Relaxed structures from a DFT study of the aqueous cleavage of the Ge-Si bond of GeH2F-SiH3 (a cluster model of SiGe) by water; 3 further explicit waters

They can include metastable forms and fragments. Learned potentials proposed many of the starting structures.

The reactants' complex (1 F, 1 Ge, 13 H, 4 O and 1 Si atoms, singlet), relaxed in B3LYP-D4 in a continuum of water:
20
pbc="F F F"
F -1.519 -3.124 1.426
Ge -0.334 -1.875 0.741
Si -0.242 -2.475 -1.57
O 1.26 -0.026 -0.151
O -0.433 1.587 -1.611
O 1.188 1.708 1.914
O -1.036 2.835 0.769
H 0.884 -2.181 1.624
H -1.078 -0.591 1.125
H 1.173 -2.593 -2.001
H -0.93 -3.774 -1.784
H -0.915 -1.429 -2.38
H 1.349 0.579 0.634
H 2.159 -0.294 -0.394
H 0.213 0.962 -1.206
H -1.134 1.022 -1.969
H 0.92 1.259 2.73
H 0.372 2.17 1.594
H -0.992 3.794 0.641
H -0.902 2.446 -0.131

The products' complex (1 F, 1 Ge, 13 H, 4 O and 1 Si atoms, singlet), relaxed in B3LYP-D4 in a continuum of water:
20
pbc="F F F"
F -1.127 -1.771 1.493
Ge 0.625 -1.872 1.88
Si -2.134 1.151 0.552
O 0.476 1.424 -2.134
O 0.028 -1.292 -2.004
O 1.441 -1.369 0.373
O 2.006 1.258 0.129
H 0.882 -3.36 2.087
H 0.843 -0.862 3.005
H -2.178 0.2 -0.582
H -3.096 0.731 1.6
H -0.769 1.218 1.122
H -0.912 -1.415 -1.802
H 0.283 0.455 -2.187
H 1.66 -0.395 0.353
H 0.488 -1.42 -1.14
H 0.974 1.63 -2.94
H -2.519 2.501 0.064
H 1.557 1.764 0.823
H 1.473 1.423 -0.69

An intermediate (1 F, 1 Ge, 13 H, 4 O and 1 Si atoms, singlet), relaxed in B3LYP-D4 in a continuum of water:
20
pbc="F F F"
F 2.307 -0.674 -1.353
Ge 1.555 -0.379 0.369
Si 0.797 1.857 0.006
O 0.068 -0.886 -2.885
O -1.942 -0.262 -1.085
O 0.524 -0.059 2.554
O -1.981 -0.542 1.665
H 2.835 -0.603 1.183
H 0.599 -1.573 0.323
H 0.643 2.097 -1.45
H 1.82 2.793 0.542
H -0.491 2.108 0.692
H -0.02 -1.795 -3.209
H 0.938 -0.863 -2.427
H -2.651 0.095 1.956
H -1.206 -0.497 -1.702
H -0.432 -0.236 2.341
H -2.22 0.626 -1.355
H -1.934 -0.432 0.683
H 0.792 -0.774 3.152
